## WTa7C6Si2 (Cm, No. 8), -0.8% uniaxial strain along [001]
DFT-PBE results
volume: 12.7 Å³ per atom

## MoTi2N3 (P-3m1, No. 164)
DFT (LDA) results
remark: doubtful: it includes the strain energy of another functional's geometry
formation energy: -1.65 eV per atom